Computed values

- vacuum-separated HfO2 (001) slab containing 6 cation layers and constructed from the monoclinic structure (space group P21/c), 2×1 cell, bare, doped with 2 N for O and 1 O vacancy per 53 Å² cell, dopants in the second cation layer: LDA on r²SCAN+rVV10 geometries (remark: the same calculation in r2SCAN+rVV10 missed its lab check) ΔE_seg referenced to the centre of the slab (negative favours segregation) -0.036 eV per N
- vacuum-separated Hf0.5Zr0.5O2 (101) slab containing 6 cation planes and constructed from the tetragonal structure (space group P42/nmc), indexed on a 3.6 × 3.6 × 5.2 Å cell, Hf and Zr in alternate planes, bare, doped with 2 N for O and 1 O vacancy per 45 Å² cell, dopants in the outermost cation layer: LDA on r²SCAN+rVV10 geometries (remark: the same calculation in r2SCAN+rVV10 missed its lab check; the doped film is only metastable; the doped film is only metastable with the dopants in the middle) ΔE_seg referenced to the centre of the slab (negative favours segregation) -0.261 eV per N